Computed values

DFT-HSE06 run on CaRuPb2O6 (R-3, No. 148), uniaxial ε_[1-100] = +4.5%, ε_⊥ = 0 finished: calculated band gap = 0.00 eV
DFT-PBEsol run on Mg6NiGa2 (P-62m, No. 189) (remark: doubtful) finished: density of states within about 0.2 eV of the Fermi level = 0.366 states/eV per atom
DFT-r2SCAN run on NiAg8In5 (Amm2, No. 38), P = 10 GPa finished: longest distance from Ni to its first shell of neighbours = 3.007 Å, change in volume = -8.573 %
r²SCAN-L run on Pb3CdSe4 (P4/mmm, No. 123), biaxial ε_∥ = -2%, (100) plane (remark: doubtful: the gap is so narrow that the bands may be crossed or inverted) finished: calculated smallest direct gap = 0.465 eV
SevenNet-0 (machine-learned potential) run on BaCaBiBr (R-3m, No. 166) finished: lowest optical phonon at the zone centre (negative if imaginary) = 31.08 cm⁻¹
DFT-r2SCAN run on LiFePb2O6 (I4/m, No. 87) finished: magnetic moment = 0.18 μB per atom
DFT (LDA) run on PbCaZnS3 (Cmcm, No. 63) (remark: doubtful: it includes the strain energy of another functional's geometry) finished: formation energy = -1.17 eV per atom
DFT-r2SCAN run on Ti4VGe3 (I4/mcm), +2.4% uniaxial strain along [110], other dimensions held finished: mean distance to the nearest neighbour = 2.594 Å, shortest distance from Ge to its first shell of neighbours = 2.504 Å, longest distance from Ge to its first shell of neighbours = 2.896 Å
DFT-r2SCAN run on MnCo2Pt5Ni2 (P2/m, No. 10) finished: formation energy = -0.25 eV per atom
WC run on PbGe3 (P-4m2), -1% biaxial strain in the (110) plane finished: density of states within about 0.2 eV of the Fermi level = 0.113 states/eV per atom
rVV10 run on C4H24Cl2N8NiO8S4 (P-1, No. 2) (remark: doubtful) finished: hole mass (harmonic mean over directions) = 7.038 m_e
DFT (LDA) run on PdCu (R-3m, No. 166), P = 3 GPa finished: density of states within about 0.2 eV of the Fermi level = 0.438 states/eV per atom, mean Fermi velocity = 6.735 10⁵ m/s
PET-MAD-S 1.6 (machine-learned potential) run on LiAg2SbSe4 (I-4, No. 82) finished: elastic constant C44 = 14.86 GPa, Poisson's ratio (Hill average) = 0.368, longitudinal speed of sound in a polycrystal = 3.171 km/s, transverse speed of sound in a polycrystal = 1.450 km/s, elastic Debye temperature = 162.9 K
WC run on ScIr2Al (Fm-3m, No. 225), keeping the ScIr2Cd lattice finished: density of states within about 0.2 eV of the Fermi level = 0.129 states/eV per atom
r²SCANh run on Hf2ZrTiO8 (P-42m) finished: calculated band gap = 4.81 eV
QSGW run on CsRbCa2Bi2 (P4mm) finished: calculated band gap = 2.08 eV
WC run on Rh2Ni3 (I4/mmm, No. 139) finished: density of states within about 0.2 eV of the Fermi level = 1.877 states/eV per atom, spin polarisation near the Fermi level = -15.32 %, largest spin moment on one atom = 0.569 μB
BEEF-vdW run on CrTe5 (Cmcm, No. 63) finished: formation energy = 0.04 eV per atom
mBEEF run on Sr3Pb3N2Bi2 (P-3m1, No. 164), P = 2 GPa finished: volume = 26.8 Å³ per atom
DFT-PBEsol run on SrMnWO6 (P312, No. 149) finished: elastic Debye temperature = 397.4 K
LAK run on Co2PdGeSi2 (P4/mmm, No. 123) finished: magnetic moment = 0.28 μB per atom
r²SCAN+rVV10 run on Fe4STe3 (P4mm) finished: density of states within about 0.2 eV of the Fermi level = 0.682 states/eV per atom, spin polarisation near the Fermi level = -4.36 %, largest spin moment on one atom = 2.965 μB
DFT-r2SCAN run on CoIr2Ge4 (C2/m, No. 12) finished: volume = 15.2 Å³ per atom
rev-vdW-DF2+SOC run on H2CoO2, 2D form, ↑↑↓ spin order finished: magnetic moment = 0.19 μB per atom